{"formula": "TaOsC", "sg": "P3", "xc": "r²SCAN", "ρ [g/cm^3]": 17.44, "formation energy ΔEcp relative to the most competing phases [meV/atom]": 44, "cohesive energy of the solid [eV atom⁻¹]": 8.31, "density of states at the Fermi level [per eV per atom]": 0.41}
{"formula": "VAg2As2", "sg": "C2/m", "xc": "r2SCAN+rVV10", "ρ [g/cm^3]": 8.06, "formation energy ΔEcp relative to the most competing phases [meV/atom]": 227, "cohesive energy of the solid [eV atom⁻¹]": 3.53, "density of states at the Fermi level [per eV per atom]": 0.36}
{"formula": "Ac2MoO5", "sg": "Pnma", "xc": "r²SCAN", "ρ [g/cm^3]": 7.59, "formation energy ΔEcp relative to the most competing phases [meV/atom]": 96, "cohesive energy of the solid [eV atom⁻¹]": 6.41}
{"formula": "LiCr2NbVO8", "sg": "Cc", "xc": "r2SCAN+U", "ρ [g/cm^3]": 4.31, "formation energy ΔEcp relative to the most competing phases [meV/atom]": 119}
{"formula": "Bi1 In1 Nb6", "sg": "Pm-3", "xc": "r2SCAN+rVV10", "ρ [g/cm^3]": 9.72, "cohesive energy of the solid [eV atom⁻¹]": 5.79, "density of states at the Fermi level [per eV per atom]": 1.356}
{"formula": "Cu1 Ir1 O3", "sg": "P2/m", "xc": "r²SCAN", "ρ [g/cm^3]": 9.23, "formation energy ΔEcp relative to the most competing phases [meV/atom]": 87, "cohesive energy of the solid [eV atom⁻¹]": 4.70, "density of states at the Fermi level [per eV per atom]": 0.35}
{"formula": "Cr2 S1 Se2", "sg": "P2_1/m", "xc": "r2SCAN+rVV10", "ρ [g/cm^3]": 5.11, "formation energy ΔEcp relative to the most competing phases [meV/atom]": -1, "cohesive energy of the solid [eV atom⁻¹]": 4.11}
{"formula": "Na2OsF7", "sg": "Fd-3m", "xc": "r2SCAN+rVV10", "ρ [g/cm^3]": 4.81, "formation energy ΔEcp relative to the most competing phases [meV/atom]": 21, "cohesive energy of the solid [eV atom⁻¹]": 4.17}